DFT results

SiH3N(C(CH3)(NCH3))(CH3) adsorbed on Ru(10-15) by rev-vdW-DF2 → zero-point energy change on adsorption -0.06 eV, net Bader charge on the adsorbate -0.43 e, work function change on adsorption (one adsorbate per 1.35 nm²) -0.70 eV, highest harmonic wavenumber of the adsorbate 3031 cm-1
La-substituted Al0.83Sc0.17N in the rocksalt structure (La cation-site fraction 8.33%), stress-free, one quasi-random Al36Sc8La4N48 cell by LDA (remark: not checked against measurements) → lattice constant a 4.244 Å
Cr-doped wurtzite AlN with Cr on 4.17% of cation sites, stress-free, one quasi-random Al46Cr2N48 cell, uniform polarization reversal through the layered hexagonal structure by r2SCAN+rVV10 (remark: not checked against measurements) → switching barrier 191.3 meV per formula unit, energy of the reversed state relative to the start, with the dopants left in place 0.0 meV per formula unit, spontaneous polarization (half the charge switched along c) 132.7 μC/cm²
the gas-phase reaction Ta(NEt)Et3 → Ta(NEt)HEt2 + C2H4 by transition-state theory on ωB97M-V (remark: not checked against measurements; the saddle lies below the separated products) → log10 of the high-pressure rate constant in s⁻¹ (200 °C) -1.2, log10 of the high-pressure rate constant in s⁻¹ (300 °C) 1.1, log10 of the high-pressure rate constant in s⁻¹ (400 °C) 2.7
the gas-phase dissociative electron attachment e⁻ + GeCl2Br → GeClBr + Cl⁻ by r2SCAN-D4//ωB97X-D3(BJ) (remark: not checked against measurements) → thermochemical threshold energy at 0 K -1.40 eV
ferroelectric LiNbO3 in R3c, Zn on Li's site by DD-RSH-CAM (remark: a further charge may be stable; this method missed its lab check) → highest stable charge 1 e, lowest stable charge 0.00 e
gas-phase dissociation YCp2⁻ → YCp + Cp⁻ by ωB97M-V//ωB97X-D3(BJ) (remark: not checked against measurements; spin-contaminated; a ground state's spin is unsure) → dissociation energy at 0 K 2.63 eV
aqueous-phase complexation reaction Ge(C2H4NO2)(OH)3(H2O) + C2H5NO2 ⇌ Ge(C2H4NO2)2(OH)2 + 2 H2O, ligand, in any protonation state: glycinate by PBE0-D3(BJ)/SMD//B3LYP-D4 with 12 explicit outer waters (remark: not checked against measurements, and ωB97M-V/SMD's mean absolute error on binding constants is 1.8 log units) → log10 of the equilibrium constant at 25 °C 3.7
α-cristobalite SiO2(101) with 4.9 × 10¹⁴ F atoms per cm², ligand transfer F* + NbCl5 → Cl* + NbFCl4, which hands Cl to a top Si atom (originally bonded to 3 O and 1 F), 1.63 nm² cell by rev-vdW-DF2//r2SCAN+rVV10 (remark: r2SCAN+rVV10 missed its lab check on barriers; a higher saddle may lie on the way) → activation barrier (from the adsorbed state) 1.04 eV, transition-state energy (relative to the separated reactants) 0.70 eV, reverse barrier (from the adsorbed products) 0.76 eV, overall barrier (largest rise from any state to a later one, desorption included) 1.04 eV
W5Si3 in I4/mcm, off-center O on Si's site, the 8h Si site by PBEsol + defect scattering theory (remark: not checked against measurements; spin-orbit coupling would change it; another form has nearly the same energy) → residual resistivity in the dilute limit (averaged over directions) 37.9 μΩ cm per at.%
the gas-phase reaction Si(NEtMe)(OMe)3 → Si(NEtMe)(OMe)2 + OMe by a collision-limit estimate on r2SCAN-D4//PBE0-D3(BJ) (remark: not checked against measurements) → log10 of an upper bound on the high-pressure rate constant in s⁻¹ (200 °C) -32.7, log10 of an upper bound on the high-pressure rate constant in s⁻¹ (300 °C) -23.6, log10 of an upper bound on the high-pressure rate constant in s⁻¹ (400 °C) -17.2
amorphous TiO2 with 4.1 OH/nm², reaction O-[C3H9Si]* + MoCl5 → O-MoCl4* + [C3H9Si]Cl at a full inhibitor layer of (dimethylamino)trimethylsilane (bound by SiMe3(NMe2) + H* → SiC3H9* + C2H7N; 3.4 per nm²), less one molecule per cell,, 1.46 nm² cell by r2SCAN+rVV10 (remark: not checked against measurements; from a constrained structure, not a true saddle; one patch of a glass that a learned potential made; the true top may be higher) → transition-state energy (relative to the separated reactants) -0.90 eV, activation barrier (from the adsorbed state) 0.04 eV
amorphous InGaZnO4 (cooled at 270 K/ps), Ga atom (bonded to 4 O at 1.82 to 1.90 Å), defect-free, quenched sample 4 by LAK on r2SCAN geometries (remark: such values missed their lab check; a learned potential made the glass) → quadrupole coupling C_Q of ⁷¹Ga -17.4 MHz
Cl-loss channel forming GeCl(NH2)⁻ in DEA to gaseous GeCl2(NH2) by ωB97M-V//ωB97X-D3(BJ) (remark: not checked against measurements) → thermochemical threshold energy at 0 K 1.38 eV
dicobalt hexacarbonyl tert-butylacetylene adsorbed on fluorinated α-Al2O3(0001), with 15.3 bridging F per nm², coverage 0.73 per nm², intact by r2SCAN+rVV10 → deformation energy of the surface 0.01 eV, deformation energy of the adsorbate 0.01 eV, interaction energy of the deformed adsorbate and surface -0.70 eV, nonlocal dispersion term of the adsorption energy -0.59 eV
atomic phosphorus incorporated interstitially in tetragonal MoSi2 just below its Si-terminated (112) facet, 1.2 P atoms/nm², most stable site 2.15 to 4.3 Å deep by r2SCAN+rVV10 on rescaled rev-vdW-DF2 geometries (remark: the same calculation in rev-vdW-DF2 missed its lab check on pure metals; metastable, as a structure with a displaced host atom lies over 1 eV lower) → absorption energy (P taken from gaseous PH3 minus 3/2 H2, negative if exothermic) 5.44 eV, energy relative to P on the surface 6.42 eV
second transition state in the aqueous oxidation of the Si-H bond of Si(GeH3)(SiH3)(OH)-H (a cluster model of SiGe) by HO2⁻, 3 further explicit waters, etchant at 1 mol/L, multistep oxidation; at this point: H-O forms, Si-H breaks, O-O breaks and H transfer by B3LYP-D4/C-PCM → Si-H distance (bond to the leaving group) 1.625 Å, magnitude of the imaginary frequency 633 cm-1
N vacancy near the interface of SiO2 on Si3N4, 0.3 Å into the amorphous Si3N4 from interface 2, at a site bonded to 3 Si by HSE06 (remark: one site in one model; this method missed its lab check; includes rebonding) → mass-weighted displacement ΔQ between the charge states (+1/-1) 8.5 amu^½ Å
SiHMe3 adsorbed on hydroxylated monoclinic HfO2(-111), with 2.3 terminal OH and 2.3 bridging OH per nm², coverage 0.76 per nm², intact by r2SCAN+rVV10 → net Bader charge on the adsorbate 0.05 e, vacuum level shift on adsorption -0.45 eV
ZrO2:(Ca,Ta) in the polar Pca2₁ phase, on 3.12% and 6.25% of cation sites respectively, stress-free, one quasi-random Zr29Ta2CaO64 cell, uniform polarization reversal with oxygen crossing the cation planes, through Pbcm by r2SCAN+rVV10 (remark: not checked against measurements) → switching barrier 129.7 meV per formula unit, energy of the reversed state relative to the start, with the dopants left in place 0.2 meV per formula unit, spontaneous polarization (half the charge switched along c) 66.5 μC/cm²
SiC in P63mc, N on C's site at the Si core of the basal 30° Shockley partial, 4H polytype, Burgers vector 1/3⟨1-100⟩, line along ⟨11-20⟩, glide plane (0001), core structure: glide set, with its core atoms paired along the line, one defect per 12.3 Å of line by HSE06 on r2SCAN geometries (remark: the same calculation in r2SCAN missed its lab check in Si) → binding energy to the dislocation (positive if they attract, Fermi level 0.72 eV above the valence band) 0.25 eV, binding energy to the dislocation (positive if they attract, Fermi level 2.96 eV above the valence band) 0.25 eV
an isolated pair of neutral Cr and I atoms, lowest electronic state found, head-on collision, by centre-of-mass energy by scalar-relativistic LDA (remark: not checked against measurements) → distance of closest approach (at 1000 eV) 0.615 Å, distance of closest approach (at 3000 eV) 0.4371 Å
amorphous In-Ga-Zn oxide (In:Ga:Zn = 2:1:2), O atom (bonded to 3 In; 2.93 Å from the defect) at an O vacancy holding one H (charge +1; as H on metal; the missing O was bonded to 3 In and 1 Ga; nearest metals Ga at 1.8 Å, In at 2.4 Å, In at 2.5 Å, In at 2.5 Å and Ga at 3.6 Å) by r²SCAN (remark: not checked against measurements; a learned potential made the glass; without the cell's charged background, about 0.2 eV higher per unit of positive charge; with the core hole its sign may differ) → initial-state O 1s binding-energy shift (relative to its element's mean in the defect-free film) 0.07 eV, initial-state O 1s binding-energy shift (relative to the same atom without the defect) 0.23 eV
W in Im-3m, randomly distributed N interstitials, 12.0 per 100 lattice sites by r2SCAN on PBEsol geometries → rough share of the projected density of states at the Fermi level (on W) 98 %, rough share of the projected density of states at the Fermi level (on N) 2 %
first transition state in the aqueous oxidation of the Ge-Si bond of GeH2(SiH3)-SiH3 (a cluster model of SiGe) by HO2⁻, 1 further explicit water, etchant at 1 mol/L, multistep oxidation; at this point: Si-O forms by ωB97M-V/SMD//B3LYP-D4 → Ge-Si Wiberg bond order (bond to the leaving group) 1, intrinsic atomic orbital charge on the central Ge 0.05 e, intrinsic atomic orbital charge on the leaving Si 0.45 e
gas-phase reaction Al(CH3)3 + B(OH)(OSiH3)2 → Al(OB(OSiH3)2)(CH3)2 + CH4, second reactant: a molecular model of boron's hydroxyl; surface modeled: silica by ωB97M-V//ωB97X-D3(BJ) (remark: not checked against measurements; the new group bends back onto the metal, which a surface may not allow) → reaction enthalpy at 298 K -160.0 kJ/mol, Gibbs energy of reaction at 100 °C and 1 bar -144.2 kJ/mol, Gibbs energy of reaction at 200 °C and 1 bar -139.8 kJ/mol, Gibbs energy of reaction at 300 °C and 1 bar -135.2 kJ/mol, Gibbs energy of reaction at 400 °C and 1 bar -130.6 kJ/mol
hydroxylated monoclinic ZrO2(-111), with 4.5 bridging OH per nm², MoCl5 adsorbed on a full inhibitor layer of acetylacetone (enol) (bound by Hacac + OH* → C5H7O2* + H2O; 3.0 per nm²), less one molecule per cell,, 1.33 nm² cell by optB88-vdW//r2SCAN+rVV10 (remark: not checked against measurements; the reference layer relaxed to a lower form) → molecular adsorption energy (negative if bound) -0.92 eV
dissociation of adsorbed SiHF into adsorbed SiF and H on Rh(211) by non-spin-polarized r2SCAN+rVV10//rev-vdW-DF2 in VASP (remark: the same calculation in rev-vdW-DF2 missed its lab check; these minima needn't be the lowest) → forward barrier from the local minimum just before the transition state 0.102 eV, reverse barrier from the local minimum just after the transition state 0.485 eV
IrOCp adsorbed on Ir(111) by rev-vdW-DF2 → net Bader charge on the adsorbate -0.15 e, work function change on adsorption (one adsorbate per 1.03 nm²) -0.62 eV, highest harmonic wavenumber of the adsorbate 3085 cm-1
Si3N4(0001) (β phase, NH2: 6.0 nm⁻², NH: 6.0 nm⁻²), surface N atom (bonded to 2 H and Si, and to Hf of the adsorbate; level with the adsorbate-free surface's top heavy atom) beside intact adsorbed HfF4, coverage 0.67 per nm² by r2SCAN ΔSCF on r2SCAN+rVV10 geometries (remark: its lab check passed, but had no case like this) → core-level N 1s binding energy (from the vacuum level of the adsorbate-free surface, calibrated to one measured line) 403.23 eV, core-level N 1s binding-energy shift (relative to the substrate's own line) 2.81 eV, initial-state part of the N 1s shift (relative to the substrate's own line) 2.01 eV, final-state (screening) part of the N 1s shift (relative to the substrate's own line) 0.80 eV
a-GaZnO (Ga:Zn = 5:1), Ga atom (bonded to 6 O; 3.84 Å from the defect) at an O vacancy (charge 0; the missing O was bonded to 3 Ga; nearest metals Ga at 1.6 Å, Ga at 1.6 Å, Ga at 2.3 Å, Ga at 3.3 Å and Ga at 3.7 Å) by r²SCAN (remark: such values missed their lab check; a learned potential made the glass) → quadrupole coupling C_Q of ⁷¹Ga 10.3 MHz, field-gradient asymmetry η 0.12
normally bonded Si-Si pair near the interface between SiO2 and the (001) face of Si0.5Ge0.5 constrained to the Si in-plane lattice parameter, 1.6 Å into the Si0.5Ge0.5 from interface 1, total charge 0, reaction: Si-Si + HF → Si-F + H-Si by r2SCAN+rVV10 (remark: one path at one site in one model; not checked against measurements) → energy of the initial state relative to the neutral site alone and HF in the gas -0.50 eV, energy of the transition state relative to the neutral site alone and HF in the gas 1.38 eV